At the HISS level, Pd3CuZn (space group Cmcm) shows a calculated bandgap of 0.0 eV.